{"compound": "Sc2Rh4Pt2B(1 0 1) surface", "space_group": "I4/mmm", "system": "4.6 Å thick", "method": "r²SCAN", "workfunction [eV]": 4.78}
{"compound": "PdAgZn2", "space_group": "Fm-3m", "system": "(110) surface, 10.8 Å film", "method": "PBEsol", "workfunction [eV]": 4.68}